Simulation summary

- hexagonal CoPd in P-6m2, at the lattice parameters of CoCu: DFT-PBE ⟨dNN⟩ 2.499 Å, average Pd-site bond length (12 nearest neighbors) 2.535 Å
- monoclinic Bi2Sb2Se3Te3 in Cm, +1.12% [001]/[010] shear strain: PBE+D3(BJ) ⟨dNN⟩ 2.900 Å, d_min(Bi–first shell) 2.914 Å, maximum distance from Bi to its first-shell neighbors 3.159 Å
- cubic Cu2AgSn in Fm-3m, +3% [110]/[001] shear strain: DFT (r2SCAN) ⟨dNN⟩ 2.690 Å, d_min(Cu–first shell) 2.688 Å, maximum distance from Cu to its first-shell neighbors 2.773 Å
- Pb4Ti2Sb2O13 in Imm2, +1.5% biaxial strain in the (100) plane, other dimensions held: DFT-PBE ⟨dNN⟩ 2.066 Å, d_min(Pb–first shell) 2.307 Å, maximum distance from Pb to its first-shell neighbors 3.079 Å
- MoO3, 2D sheet, under an in-plane biaxial strain of +1%: DFT (r2SCAN) (remark: doubtful) ⟨dNN⟩ 1.760 Å
- SnMo2S4TeSe, sheet: DFT-PBEsol ⟨dNN⟩ 2.466 Å, vertical distance between the top and bottom atoms 3.760 Å, cell parameter a 3.262 Å, length of lattice vector b 18.44 Å, average Sn-site bond length (4 nearest neighbors) 2.602 Å
- hexagonal WMoS4 in P-6m2, (0001) biaxial strain, ε∥ = +3%, ε⊥ = 0: PBE+D3(BJ) ⟨dNN⟩ 2.426 Å, d_min(Mo–first shell) 2.423 Å, maximum distance from Mo to its first-shell neighbors 2.423 Å
- rhombohedral CdCl2 in R-3m, (0001) biaxial strain, ε∥ = +1.5%, ε⊥ = 0: r2SCAN+D3(BJ) ⟨dNN⟩ 2.656 Å, d_min(Cl–first shell) 2.656 Å, maximum distance from Cl to its first-shell neighbors 2.656 Å
- hexagonal LaH3O3 in P63, at the lattice parameters of YH3O3: DFT-PBEsol ⟨dNN⟩ 1.195 Å, average La-site bond length (12 nearest neighbors) 2.491 Å
- orthorhombic CsNbWO6 in Imma, (100) biaxial strain, ε∥ = +4.5%, ε⊥ = 0: DFT-PBEsol ⟨dNN⟩ 2.118 Å, d_min(Cs–first shell) 3.411 Å, maximum distance from Cs to its first-shell neighbors 3.918 Å
- trirutile Li2TiF6, [100] axis strained by -1.5%, remaining dimensions unchanged: DFT-PBE ⟨dNN⟩ 1.921 Å, d_min(Li–first shell) 2.033 Å, maximum distance from Li to its first-shell neighbors 2.113 Å
- tetragonal ZrTiSe4 in P-4m2, at the lattice parameters of ZrSnSe4: DFT-PBEsol ⟨dNN⟩ 2.640 Å, average Ti-site bond length (4 nearest neighbors) 2.611 Å
- orthorhombic SnGe in Imm2, [010] axis strained by +2%, remaining dimensions unchanged: DFT (r2SCAN) ⟨dNN⟩ 2.632 Å, d_min(Ge–first shell) 2.556 Å, maximum distance from Ge to its first-shell neighbors 2.681 Å
- trigonal HfNbCrN3 in P3m1, [0001] axis strained by +2%, remaining dimensions unchanged: DFT-PBEsol ⟨dNN⟩ 2.150 Å, d_min(N–first shell) 2.067 Å, maximum distance from N to its first-shell neighbors 2.237 Å
- 3R-MoSe2, (0001) biaxial strain, ε∥ = +1.5%, ε⊥ = 0: PBE+D3(BJ) ⟨dNN⟩ 2.539 Å, d_min(Se–first shell) 2.539 Å, maximum distance from Se to its first-shell neighbors 2.540 Å
- NaGaSeTe in P4/mmm, on the lattice of CuGaSeTe: DFT-PBE ⟨dNN⟩ 2.739 Å, average Na-site bond length (6 nearest neighbors) 2.757 Å